[r2SCAN+U] KLaFe₄O₈ in P3̄1m: magnetization M = 0.00 μ_B/atom
[PBEsol] CePt₂Si₂ in P4/nmm: magnetization M = 0.00 μ_B/atom